We ran r2SCAN on ZnO:Mo (P6₃mc) with [Mo] = 8.8×10²⁰ cm⁻³ (2.08% of Zn sites) (periodically repeated neutral dopants, lattice constants fixed at the undoped r2SCAN values, no SOC) (remark: not checked against measurements) and found that its mean energy of the lowest majority-spin Mo d level in the conduction band (above the valence band edge) is 3.12 eV, its bottom of the lowest majority-spin Mo d level in the conduction band (above the valence band edge) is 3.00 eV, its top of the lowest majority-spin Mo d level in the conduction band (above the valence band edge) is 3.18 eV, its degree of filling of the lowest majority-spin molybdenum d impurity level in the conduction band is 0.0 % and its share on Mo of the lowest majority-spin Mo d level in the conduction band is 48 %.
We ran LAK on r²SCAN geometries on an O atom (bonded to 2 In and 2 Zn at 1.99 to 2.19 Å) in amorphous oxide with a metal composition of In:Ga:Zn = 5:1:6 (defect-free, melt-quenched sample 4) (remark: such values missed their lab check; a learned potential made the glass) and found that its ¹⁷O quadrupole coupling C_Q (eQV_zz/h) is 2.78 MHz.
We ran r²SCAN-D4/SMD//B3LYP-D4 on aqueous-phase NH₃ attack on a GeH(GeH₃)₂–H cluster representing germanium with cleavage of the Ge–H bond (1 M etchant, 3 more waters treated explicitly, direct channel with no intermediate adduct, distinct from the lowest-lying path found) (remark: this method missed its lab check; ωB97M-V's barriers for Ge and SiGe are far above those from measured etch rates) and found that its activation free energy at 25 °C (largest rise from the reactants or any earlier minimum) is 159.7 kJ/mol.
When the reaction Mo((CH3)3CN)2* → Mo(CH3C(CH2)(CH3)N)((CH3)3CN)* + H* on Mo(111) is calculated with r²SCAN+rVV10//rev-vdW-DF2 (remark: the same calculation in rev-vdW-DF2 missed its lab check), the activation barrier relative to the adsorbed reactant is 0.83 eV.
We ran r²SCAN+rVV10 on scandium- and fluorine-doped TiO₂ of the α-PbO₂ type (1 Sc in place of titanium and 1 F in place of oxygen in 8 formula units) (stress-free P1 structure, lowest-energy arrangement identified) (remark: not checked against measurements; the α-PbO2-type cell's phonons weren't tested) and found that its shortest lattice parameter is 4.573 Å, its length of the second-longest cell vector is 4.934 Å, its largest lattice constant is 5.527 Å, its volume per formula unit is 31.17 Å^3 and its maximum deviation of the atoms from their ideal crystallographic positions is 0.18 Å.
We ran r2SCAN on polar Pca2₁ ZrO₂ containing Ga on 6.25% of cation sites together with compensating O-site vacancies on 1.56% of O sites ((001) growth plane, 0% biaxial strain, disorder represented by a single quasi-random Zr₃₀Ga₂O₆₃ supercell) (remark: not checked against measurements) and found that its a-axis lattice parameter is 5.281 Å, its b-axis lattice parameter is 5.062 Å and its c lattice parameter is 5.091 Å.
We ran r²SCAN ΔSCF on r²SCAN+rVV10 geometries on a Hf atom (in HfI3; bonded to 3 I, and to 3 F of the surface) of reacted HfI4 (split into HfI3 (on F) and I (on Hf)) on fluorinated (-111) face of monoclinic-phase HfO₂ carrying 18.3 fluorine atoms per square nanometer (surface coverage 0.76 nm⁻²) (remark: its lab check passed, but had no case like this; the surface is metastable, as it has a lower form; other products may be lower; less sure for a transition metal in a compound) and found that its Hf 4f7/2 CLS relative to the substrate component is -0.73 eV, its Hf 4f7/2 BE shift from the substrate line (initial-state part only) is -0.48 eV and its final-state term of ΔE_B(Hf 4f7/2) relative to the substrate peak is -0.25 eV.
We ran HSE06 ΔSCF on r²SCAN+rVV10 geometries on an O atom (bonded to C, and to Al of the surface) of intact adsorbed acetic acid on bare, unpassivated (0001) surface of the α polymorph of Al₂O₃ (surface coverage 0.73 nm⁻²) (remark: at best metastable, as a reacted form is lower; less sure, as electrons probably drifted into a level that the hole pulls down) and found that its O 1s XPS binding energy referred to the vacuum level of the surface before adsorption and calibrated to a single measured peak is 539.33 eV and its O 1s CLS relative to the substrate component is 4.10 eV.
When F_O in amorphous In-Ga-Zn-O (In:Ga:Zn = 1:1:4) (site: O, original bond lengths: O–Zn 1.97 and 1.97 Å, O–In 2.08 and 2.48 Å) is calculated with HSE06 (relaxed in HSE06) (remark: a learned potential made the glass; not checked against measurements; one site in one model), the O vacancy filling energy relative to ½F₂ (q = 0 empty, q = +1 filled, E_F at the CBM, negative if exothermic) is -4.05 eV and the O vacancy filling energy relative to ½F₂ (q = +2 empty, q = +1 filled, E_F at the CBM, negative if exothermic) is -4.42 eV.
When Sr substituting for Hf paired with an O vacancy at the 180° domain wall on (010) in polar orthorhombic (Pca2₁) Hf₀.₅Zr₀.₅O₂ (with the tetragonal pattern reversed and the polar layers in register, which is locally Pbca, cations ordered in planes that alternate along c, charge 0, defect at (0, 0, 0) and (0.25, -0.25, 0.25) of the non-polar parent's cell, 3-fold O site, one defect per 53 Å² of wall) is calculated with PBEsol on r²SCAN+rVV10 geometries (remark: not checked against measurements), the binding energy between defect and domain wall, E_b > 0 for attraction is 0.119 eV and the unsigned energy difference of the defect between the two domains is 0.000 eV.
We ran CCSD(T)//ωB97X-D3(BJ) on the gas-phase ion-pair formation e⁻ + SiH3(dmp) → SiH3⁻ + dmp⁺ (rearranged) + e⁻ (dmp: 3-dimethylaminopropyl) (remark: not checked against measurements) and found that its thermochemical threshold at 0 K is 7.21 eV.
When the (102)[010] symmetric tilt grain boundary in θ-CuAl2 is calculated with PBEsol (remark: not checked against measurements; sensitive to the k-points), the grain boundary formation energy is 0.392 J m-2.